First-principles data

1. 3R-CaSi₂ (space group R3̄m): GGA-PBEsol (remark: doubtful) density of states within about 0.4 eV of the Fermi level 0.226 states/eV per atom
2. Cu₄KS₃ (space group P4/mmm), P substitutional on S (PS) (8-fold site), 1 in 12: vdW-DF-cx density of states within about 0.4 eV of the Fermi level 0.389 states/eV per atom
3. CGe₆Si₅ (space group P3m1): GGA-PBEsol density of states within about 0.4 eV of the Fermi level 0.094 states/eV per atom
4. Ge₆PbSi₄Sn (space group Pm), neutral interstitial Pb (Pbᵢ), 24-atom cell: LDA density of states within about 0.4 eV of the Fermi level 0.229 states/eV per atom
5. NiPtSi₂ (space group Pmc2₁): r²SCAN density of states within about 0.4 eV of the Fermi level 0.237 states/eV per atom
6. Cu₃Li (space group Fmmm), neutral missing Cu atom (VCu) (site 1 of 2), under -0.5% of biaxial strain in the (110) plane, 32-atom cell: GGA-PBE density of states within about 0.4 eV of the Fermi level 0.323 states/eV per atom
7. Heusler Cu₂InLu (space group Fm3̄m), Ag substitutional on Cu (AgCu), 25% Ag: GGA-PBE density of states within about 0.4 eV of the Fermi level 0.353 states/eV per atom
8. CTa (space group I4/mmm), neutral missing C atom (VC), under -1.6% of biaxial strain in the (001) plane, 32-atom cell: GGA-PBEsol density of states within about 0.4 eV of the Fermi level 0.317 states/eV per atom
9. C₃Ta₂Zr (space group Pmmn), neutral missing Zr atom (VZr), 24-atom cell: GGA-PBE density of states within about 0.4 eV of the Fermi level 0.282 states/eV per atom
10. AgMo (space group P2₁/m), W substitutional on Mo (WMo), 1 in 16: GGA-PBEsol density of states within about 0.4 eV of the Fermi level 0.556 states/eV per atom
11. S₄SbV (space group P6̄m2), Ti substitutional on vanadium (Ti_V), 1 in 4: PBE+D3(BJ) density of states within about 0.4 eV of the Fermi level 0.475 states/eV per atom, spin polarisation near the Fermi level 0.72 %, net spin moment of the cell 3.429 μB, largest spin moment on one atom 0.978 μB
12. PbPd₆Zn (space group P4/mmm), neutral missing Pd atom (VPd) (site 2 of 2), 32-atom cell: r²SCAN density of states within about 0.4 eV of the Fermi level 0.749 states/eV per atom
13. Ti3Ta3Al2C4 (space group P3m1), neutral C vacancy (site 2 of 4), 48-atom cell: GGA-PBEsol density of states within about 0.4 eV of the Fermi level 0.403 states/eV per atom
14. ordered In₀.₅Ga₀.₅Te (space group R3̄m), Zn substitutional on Ga (ZnGa), 1 in 7: GGA-PBE density of states within about 0.4 eV of the Fermi level 0.382 states/eV per atom
15. ordered Hf₀.₄Zr₀.₆N (space group C2/m), neutral missing Zr atom (VZr) (site 1 of 2), 30-atom cell: GGA-PBE density of states within about 0.4 eV of the Fermi level 0.249 states/eV per atom
16. Fe (space group Fm-3m): rev-vdW-DF2 (remark: doubtful) density of states within about 0.4 eV of the Fermi level 1.661 states/eV per atom